## SiCl4 adsorbed on fluorinated bixbyite In2O3(111), with 3.4 bridging F per nm², coverage 0.56 per nm², intact
rev-vdW-DF2//r2SCAN+rVV10 results
remark: not checked against measurements; at best metastable, as a reacted form is lower in r2SCAN+rVV10; a bond of the surface opens
energy of adsorption, negative when adsorption is favorable: -0.68 eV